Simulation summary

α-aluminum(III) oxide, substitutional silver on the aluminum site (Ag_Al), net spin 1 μB at charge +1 and 2 μB at charge 0
functional: HISS
remark: such values missed their lab check
relaxation energy (charge +1, from the geometry of charge 0): 1.13 eV
Huang Rhys factor (charge +1, from the geometry of charge 0): 16
effective phonon energy (charge +1, along the +1/0 configuration coordinate): 60 meV
relaxation energy (charge 0, from the geometry of charge +1): 1.28 eV
Huang Rhys factor (charge 0, from the geometry of charge +1): 18
effective phonon energy (charge 0, along the +1/0 configuration coordinate): 61 meV

dangling bond of O3≡Si• type near the SiO2/Si0.75Ge0.25(110) interface (Si0.75Ge0.25 strained to Si), 4.3 Å into the amorphous SiO2 from interface 2, total charge 0, reaction: Si-H → bare Si + H on a nearby anion
functional: r2SCAN + transition-state theory with a kT/h prefactor
remark: one path at one site in one model; the same calculation in HSE06 missed its lab check
log10 of the zero-point-corrected forward rate per second (at 125 °C): -33.4
log10 of the zero-point-corrected forward rate per second (at 400 °C): -14.2

alpha-gallium mononitride, substitutional germanium on the gallium site paired with substitutional calcium on the gallium site (Ge_Ga–Ca_Ga), charge +1, spin 1/2, about C1 symmetry, nucleus: Ga with 4 N at 1.92 to 1.98 Å, 1.98 Å from the atom with the most spin
functional: hybrid DFT (HSE06)
quadrupole coupling eQVzz/h of ⁶⁹Ga: 26.5 MHz
field-gradient asymmetry η: 0.27
net spin on the atom (in its Voronoi cell): -0.006 electrons
net s spin on the atom (in its PAW sphere): -0.005 electrons
net p spin on the atom (in its PAW sphere): -0.011 electrons
net d spin on the atom (in its PAW sphere): 0.009 electrons

reaction Pt(acac)2(g) + 4 chd(g) → Pt(s) + 2 Hacac(g) + 4 C6H6(g) + 3 H2(g), Hacac: acetylacetone (enol), acac: acetylacetonate, chd: 1,3-cyclohexadiene
functional: r2SCAN+rVV10//rev-vdW-DF2
remark: this method missed its lab check, putting depositions too far uphill
electronic reaction energy: -2.21 eV
reaction free energy with each gas at 1 bar (200 °C): -5.32 eV
reaction free energy with each gas at 1 bar (300 °C): -5.83 eV
reaction free energy with each gas at 1 bar (400 °C): -6.34 eV

pristine RuAl(110), ordered monolayer of the carboxylic acid C12H22O2 (R-COOH → RCOO* + ½ H2, R = undec-10-enyl), 5.32 molecules per nm², 2 per cell
functional: rev-vdW-DF2
remark: this kind of calculation missed its lab check; r2SCAN+rVV10's magnetism here may be an artefact; such changes were mostly too negative
change in work function on coating: -1.20 eV

the reaction Sc(Me-amd)Cp2* → Sc(CH3NC(CH3)NCH2)Cp2* + H* on Al/Sc-terminated Al3Sc(111) precovered with 2.0 (Cp) per nm², 2.03 nm² cell, Me-amd: N,N'-dimethylacetamidinate
functional: optB88-vdW//rev-vdW-DF2
remark: the same calculation in rev-vdW-DF2 missed its lab check on clean surfaces' barriers; any barrier to entering the layer is left out
energy of the transition state relative to the gas-phase reactant: -0.17 eV

reaction (CH3)2NNH2* → N(CH3)2* + NH2* on Rh(111) precovered with 1.9 (MeCp) per nm², 1.57 nm² cell
functional: optB88-vdW//rev-vdW-DF2
remark: the same calculation in rev-vdW-DF2 missed its lab check on clean surfaces' barriers
activation barrier from the adsorbed reactant: 0.35 eV

the reactant complex of the gas-phase ligand exchange HfHF3 + BH3 → HfH2F2 + BH2F, singlet
functional: PW6B95-D3(BJ)//ωB97X-D3(BJ)
remark: not checked against measurements
enthalpy at 298 K relative to the separated reactants: -207.2 kJ/mol